| Compound | Space group | Case | Method | Remark | Result |
|---|---|---|---|---|---|
| C54 titanium disilicide | - | Cd dopant on a Si site (Cd_{Si}), 3.12% Cd | hybrid DFT (HSE06) | - | D(E) averaged from about 0.4 eV below to about 0.4 eV above E_F 0.308 states/eV per atom |
| ordered W₀.₅Mo₀.₅P₁.₂₅As₀.₇₅ | Cm, no. 8 | neutral Mo antisite on the W site (Mo_{W}) (next to 3 As and 4 P), 36-atom cell | rev-vdW-DF2 | - | D(E) averaged from about 0.4 eV below to about 0.4 eV above E_F 0.221 states/eV per atom |
| ScBiRu2O6 | R3 | - | r2SCAN+SOC | doubtful: the average over energy may be far from the value at the Fermi level itself, and can even change the other way | D(E) averaged from about 0.4 eV below to about 0.4 eV above E_F 0.631 states/eV per atom |
| Pt2Al3 | P-3m1 | - | BEEF-vdW | - | D(E) averaged from about 0.4 eV below to about 0.4 eV above E_F 0.199 states/eV per atom |
| Fe3PtPd2Ni2 | Cm | neutral Ni vacancy, 32-atom cell | mBEEF | - | D(E) averaged from about 0.4 eV below to about 0.4 eV above E_F 0.657 states/eV per atom; degree of spin polarisation around E_F -57.54 %; net spin magnetic moment per cell 46.19 μ_B; largest atomic spin magnetic moment 3.279 μ_B |
| CsCu4Se3 | P4/mmm | neutral Cu vacancy, 32-atom cell | DFT (r2SCAN) | - | D(E) averaged from about 0.4 eV below to about 0.4 eV above E_F 0.543 states/eV per atom |
| D022 Pd₃In | - | Ag dopant on an In site (Ag_{In}), 1 in 8 | hybrid DFT (HSE06) | - | D(E) averaged from about 0.4 eV below to about 0.4 eV above E_F 0.328 states/eV per atom |
| Ba₃Ru₂ZnO₉ | P-3m1, no. 164 | Rh dopant on a Ru site (Rh_{Ru}), 1 in 4 | SOGGA | - | D(E) averaged from about 0.4 eV below to about 0.4 eV above E_F 0.601 states/eV per atom |
| CaCu₄As₂ | R-3m, no. 166 | Zn dopant on a Cu site (Zn_{Cu}) (next to 4 As and 6 Cu), 1 in 16 | r2SCAN+SOC | - | D(E) averaged from about 0.4 eV below to about 0.4 eV above E_F 0.181 states/eV per atom |
| LiLaSn2 | Cmcm | - | DFT (PBEsol) | - | D(E) averaged from about 0.4 eV below to about 0.4 eV above E_F 0.301 states/eV per atom |
| Sr₃Pd | Cmcm, no. 63 | - | optB88-vdW | - | D(E) averaged from about 0.4 eV below to about 0.4 eV above E_F 0.664 states/eV per atom |
| Zr₆SiSb₂ | P31m, no. 157 | Nb dopant on a Zr site (Nb_{Zr}) (12-fold site), 1 in 18 | WC | - | D(E) averaged from about 0.4 eV below to about 0.4 eV above E_F 0.732 states/eV per atom |
| TaNb₂W₁₃ | Amm2, no. 38 | - | SG4 | - | D(E) averaged from about 0.4 eV below to about 0.4 eV above E_F 0.417 states/eV per atom |
| Fe₅Al₈ | I-43m, no. 217 | Pb dopant on an Al site (Pb_{Al}) (11-fold site), 1 in 16 | DFT (LDA) | - | D(E) averaged from about 0.4 eV below to about 0.4 eV above E_F 0.659 states/eV per atom; degree of spin polarisation around E_F -51.31 %; net spin magnetic moment per cell 14.12 μ_B; largest atomic spin magnetic moment 1.885 μ_B |
| orthorhombic SrCuO₂ | - | W dopant on a Cu site (W_{Cu}), 1 in 8 | DFT (PBEsol) | - | D(E) averaged from about 0.4 eV below to about 0.4 eV above E_F 0.198 states/eV per atom |
| Zr₄RhGa | I422, no. 97 | - | TM | - | D(E) averaged from about 0.4 eV below to about 0.4 eV above E_F 1.052 states/eV per atom |